First-principles data

crystal; space group; theory; result
Ca2FeIr2; Immm; r2SCAN; "average Ca Bader charge 1.35 e; average Fe Bader charge 0.17 e; average Ir Bader charge -1.44 e"
NaTl3Cr2O8; P-3m1; r2SCAN; "density-of-states mass of conduction electrons 3.2 m_e; effective density of states at the conduction band edge at 300 K 1.4e+20 cm^-3; E_CB2 − E_CB1 0.00 eV; hole mass 1.4 m_e; hole DOS effective mass 2.0 m_e; N_v at 300 K 7.2e+19 cm^-3"
Na₆OSe₂; P-3m1, trigonal; r2SCAN; "Na-site V_zz -2.27 ×10²¹ V/m²; electric field gradient asymmetry η at the sodium nucleus 0.01; absolute value of the nuclear quadrupole coupling constant of sodium 5.72 MHz; position of the highest-frequency peak in the sodium NQR spectrum 2.86 MHz; O-site V_zz 3.69 ×10²¹ V/m²; electric field gradient asymmetry η at the oxygen nucleus 0.00"
MnCoPtGa; F-43m, cubic; r2SCAN; g(E_F) 0.25 per eV per atom
InTiNbO6; P-31c; r2SCAN; average electron effective mass 1.00 m_e
Cu₂CdGeTe₂S₂; Fmm2, orthorhombic; r2SCAN; "Ge-site V_zz -2.33 ×10²¹ V/m²; electric field gradient asymmetry η at the germanium nucleus 0.92; absolute value of the nuclear quadrupole coupling constant of germanium 11.0 MHz; position of the highest-frequency peak in the germanium NQR spectrum 1.71 MHz; Te-site V_zz 45.8 ×10²¹ V/m²; electric field gradient asymmetry η at the tellurium nucleus 0.58"
Sr₃LaMn₄O₁₂; P-42m, tetragonal; r2SCAN+U; "distance between the nearest manganese and oxygen atoms 1.92 angstrom; distance between the nearest lanthanum and oxygen atoms 2.55 angstrom; distance between the nearest strontium and oxygen atoms 2.59 angstrom"
Zr₃NbZn₂; P4/mmm, tetragonal; r2SCAN; "λ at the reflectance dip 560 nm; dip reflectivity R_dip 50 %"
Rb₂ZrTe₃O₁₂; R-3m, rhombohedral; HSE06; calculated energy band gap 3.55 eV
Ca₂CrVO₇; Cm, monoclinic; r2SCAN+U; "N_v at 300 K 8.9e+19 cm^-3; E(VB) − E(VB−1) in the spin channel of the valence-band maximum 1.81 eV; energy spacing ΔE between the α- and β-spin valence-band tops 1.90 eV"
CsLaMgBr₆; P-31c, trigonal; r2SCAN+rVV10; "average Cs Bader charge 0.88 e; average La Bader charge 2.03 e; average Mg Bader charge 1.72 e; average Br Bader charge -0.77 e"
Mg5Pt; Cmcm; r2SCAN; "DOS at E_F with SOC 0.39 per eV per atom; SOC-corrected cohesive energy 2.60 eV per atom"